[HSE06] SiO2 film on the Si(001) substrate in model 3, added F atom (bonded to 1 Si at 1.60 Å; 2.0 Å into the amorphous SiO2 from the interface) at a regular Si-Si bond with added F (charge -1; 0.4 Å into the Si from the interface) in a stack (remark: one small model of the interface; the passivant doesn't stay bonded at the defect; the named bond stays whole, and another breaks): net charge on F from ground-state IAO population analysis = -0.54 e
[HSE06] amorphous SiO2 on amorphous InGaZnO4, added F atom (bonded to 1 Ga at 1.90 Å and 1 In at 2.19 Å with an angle of 115°; 1.3 Å into the amorphous InGaZnO4 from the interface) at an O vacancy with added F (charge +1; 1.3 Å into the amorphous InGaZnO4 from the interface) in a stack (remark: one small model of the interface; includes a wider rearrangement of the stack): net charge on F from ground-state IAO population analysis = -0.52 e